First-principles data

Pt2Pd5Fe4 (C2/m) by r2SCAN -> nearest neighbours (Fe–Fe) 2.50 Å, nearest neighbours (Fe–Pt) 2.58 Å, nearest neighbours (Fe–Pd) 2.61 Å
Al3Fe2La3 (C2/m) by r2SCAN -> plasma frequency 2.24 eV, rms Fermi velocity 2.82 ×10⁵ m/s, resistivity times mean free path 30.8 ×10⁻¹⁶ Ω m², lowest plasma frequency 2.10 eV, highest plasma frequency 2.42 eV, resistivity times mean free path along best axis 26.7 ×10⁻¹⁶ Ω m²
Sr2Pd3GaAl4 (P-4m2) by r2SCAN -> states at the Fermi level 0.57 per eV per atom
C4H17N2O12P3Zn2 (Pc) by r2SCAN+rVV10 -> mean Bader basin volume (N) 11.5 Å³, mean Bader basin volume (H) 4.2 Å³, mean Bader basin volume (Zn) 10.8 Å³, mean Bader basin volume (C) 8.5 Å³, mean Bader basin volume (P) 2.8 Å³, mean Bader basin volume (O) 16.6 Å³
4H-MnBaO3 by r2SCAN+U -> hole mass (in the ab plane) 2.8 m_e, hole mass (along c) 3.2 m_e
Ga2Ni4ZrY (P-6m2) by r2SCAN -> bulk modulus 131 GPa
BiCsP2S6 (P21) by r2SCAN+rVV10 -> electron density of states mass 8.8 m_e, effective density of conduction states at 300 K 6.6e+20 per cm³, distance to the next conduction band 0.03 eV, hole mass 3.9 m_e, hole density of states mass 5.1 m_e, effective density of valence states at 300 K 2.9e+20 per cm³
ZnCuLaGe2 (I-4m2) by r2SCAN -> formation energy -0.56 eV/atom
Sn2RhMg (Cmcm) by r2SCAN -> permittivity at 633 nm (ε1) 1.4, permittivity at 633 nm (ε2) 23
ZnPt2Hf (Pmmn) by r2SCAN (remark: metallic, and in good metals electrons carry most of the heat) -> bulk over shear modulus 3.13, longitudinal sound speed 4.15 km/s, transverse sound speed 1.96 km/s, mean sound speed 2.21 km/s, Debye temperature 261 K, minimum lattice thermal conductivity 0.71 W/(m K)
C14H13CuN5O2 (P-1) by r2SCAN+rVV10 -> volume 9.3 Å³/atom
GaPtPdMn (I-4m2) by r2SCAN -> log moment slope with log volume 0.36, hydrostatic bulk modulus 169 GPa
Fe2Zr4Hf3 (P-1) by r2SCAN -> states at the Fermi level per eV per atom of its element (Hf 5d) 0.83, states at the Fermi level per eV per atom of its element (Zr 4d) 0.91, states at the Fermi level per eV per atom of its element (Fe 3d) 0.71
AlPdNb (I4mm) by r2SCAN -> colour CIELAB (L*) 78, colour CIELAB (a*) 1, colour CIELAB (b*) 3, colour CIELAB (C*) 3
Co8Nb (I4/mmm) by r2SCAN -> plasma frequency 3.87 eV, rms Fermi velocity 2.88 ×10⁵ m/s, resistivity times mean free path 10.8 ×10⁻¹⁶ Ω m², lowest plasma frequency 3.49 eV, highest plasma frequency 4.53 eV, resistivity times mean free path along best axis 7.91 ×10⁻¹⁶ Ω m²
MgAgAs-type SnNiHf by HSE06 -> calculated least direct gap 1.50 eV, calculated band gap with spin-orbit coupling 0.40 eV, calculated least direct gap with spin-orbit coupling 1.23 eV; vs observed: band gap 0.22 eV (half-Heusler, approximate, undoped)
CuRb2HCl6 (I4/mmm) by r2SCAN + SOC -> r2SCAN gap with the coupling 0.90 eV
LuCs3Sb2O6 (P-3m1) by r2SCAN -> electrons per atom (filled shells, Cs 5p) 5.9, band centre from the valence band top (filled shells, Cs 5p) -7.45 eV, electrons per atom (filled shells, Lu 5d) 1.3, band centre from the valence band top (filled shells, Lu 5d) -3.00 eV, electrons per atom (filled shells, Lu 4f) 14, band centre from the valence band top (filled shells, Lu 4f) -2.48 eV
NiRhSn (P4/nmm) by r2SCAN -> electrons per atom (filled shells, Sn 5p) 2.7, band centre from the Fermi level (filled shells, Sn 5p) -3.86 eV
AlPtMn (P63/mmc) by r2SCAN -> bulk modulus 153 GPa
Ga2MgCa4 (R-3m) by r2SCAN -> mean Bader basin volume (Ca) 17.5 Å³, mean Bader basin volume (Mg) 20.9 Å³, mean Bader basin volume (Ga) 54.8 Å³
La2CoRu (P21/m) by r2SCAN -> shear modulus 13.3 GPa, Young's modulus 36.4 GPa, Poisson ratio 0.36, density 7.33 g/cm³, hydrostatic bulk modulus 42.9 GPa, universal anisotropy index 1.8
AlGa2ZnLa (I-4m2) by r2SCAN -> calculated band gap 0.00 eV
TiCaN2 (Pna21) by r2SCAN -> energy above hull 14 meV/atom, cohesive energy 5.71 eV/atom, density 3.28 g/cm³